* cubic AlSr3O [#221]: HSE formation energy per atom -1.2 eV/atom
* orthorhombic MoCu3N4 [#31]: PET-OMat-S (machine-learned potential) formation energy per atom 0.3 eV/atom